First-principles data

At the PBEsol level, triclinic K$_{2}$Sb$_{2}$SSe$_{3}$ (P1) shows a bulk modulus B$_{0}$ of 16 GPa.

According to PBEsol, Ti6Al2C (Fm-3m) has a bulk modulus B$_{0}$ of 135 GPa.

At the SevenNet-l3i5 (machine-learned potential) level, BeMgCd2Te4 (P-42m) shows a bulk modulus B$_{0}$ of 39 GPa.

According to PBEsol, tetragonal Ta-Nb-Mo compound TaNb$_{2}$Mo$_{5}$ (I4/mmm) has a bulk modulus B$_{0}$ of 246 GPa.

According to PBEsol, tetragonal Ti-V-Ir compound Ti$_{2}$V$_{2}$Ir (I4/mmm) has a bulk modulus B$_{0}$ of 197 GPa.

According to HSE06, orthorhombic Mo-Rh-Zn compound MoRh$_{2}$Zn (Pmmm) has a bulk modulus B$_{0}$ of 236 GPa.

At the BEEF-vdW level, cubic calcium tin selenide Ca$_{3}$SnSe$_{4}$ (Pm$\bar{3}$m) shows a bulk modulus B$_{0}$ of 44 GPa.

According to PBEsol, cubic Hf-Ru-Co-Al compound HfRuCoAl (F$\bar{4}$3m) has a bulk modulus B$_{0}$ of 204 GPa.

At the PBEsol level, monoclinic lead cadmium tin selenide PbCdSn$_{2}$Se$_{4}$ (P2/m) shows a bulk modulus B$_{0}$ of 58 GPa.

At the MACE-MPA-0 (machine-learned potential) level, orthorhombic LiSc$_{2}$O$_{3}$H (Immm) shows a bulk modulus B$_{0}$ of 141 GPa.

According to PET-OMAD-S (machine-learned potential), Cd5ZnS2Te4 (P3m1) has a bulk modulus B$_{0}$ of 46 GPa.

At the PBEsol level, orthorhombic barium silver hafnium sulfide BaAg$_{2}$HfS$_{4}$ (I222) shows a bulk modulus B$_{0}$ of 41 GPa.

At the PET-OMat-S (machine-learned potential) level, W3Si4 (I4/mmm) shows a bulk modulus B$_{0}$ of 222 GPa.

According to PBEsol, orthorhombic Cr-Ni compound CrNi$_{5}$ (Cmmm) has a bulk modulus B$_{0}$ of 233 GPa.

At the HSE06 level, monoclinic AlIn$_{2}$GaO$_{4}$F$_{4}$ (Cm) shows a bulk modulus B$_{0}$ of 122 GPa.

At the PBEsol level, Zr2Ti2PbGa (I4mm) shows a bulk modulus B$_{0}$ of 109 GPa.

According to Stillinger-Weber (force field), Cd4S3Te (Cm) has a bulk modulus B$_{0}$ of 56 GPa.

According to r2SCAN, cubic hafnium tungsten carbide Hf$_{3}$WC$_{4}$ (Pm$\bar{3}$m) has a bulk modulus B$_{0}$ of 285 GPa.

According to PBEsol, hexagonal Pt-Ag compound PtAg$_{3}$ (P6$_{3}$/mmc) has a bulk modulus B$_{0}$ of 153 GPa.

According to PET-OMAD-S (machine-learned potential), rhombohedral SrPbSSe (R3m) has a bulk modulus B$_{0}$ of 49 GPa.

At the PBEsol level, orthorhombic Li$_{2}$SOH$_{2}$ (Pmn2$_{1}$) shows a bulk modulus B$_{0}$ of 33 GPa.

According to PBEsol+D3, trigonal Zn$_{2}$SeCl$_{2}$ (P$\bar{3}$m1) has a bulk modulus B$_{0}$ of 40 GPa.

According to PBEsol, tetragonal barium titanium tantalum oxide Ba$_{2}$TiTaO$_{6}$ (P4/mmm) has a bulk modulus B$_{0}$ of 180 GPa.

According to PBEsol, orthorhombic zirconium aluminum boride ZrAlB$_{4}$ (Pmma) (2 + 2 superlattice) has a bulk modulus B$_{0}$ of 224 GPa.